compound & space group & system & functional & remark & surface energy [J/m^2] \\
\hline
CaCo$_{2}$BP & I4mm & (100) slab, 7.2-Å-thick slab & DFT-PBEsol & - & 2.02 \\
Hf4FeSi & P4/mcc & (101) surface, 8.2 Å film & DFT-PBEsol & - & 2.16 \\
TiTa$_{2}$Ru$_{4}$Al & P4/mmm & (110) slab, 10.9-Å-thick slab & DFT (r2SCAN) & - & 2.41 \\
CrMnAl$_{2}$ & P4mm & (110) slab, 8.2-Å-thick slab & HSEsol & doubtful: it includes the strain energy of another functional's geometry & 2.11 \\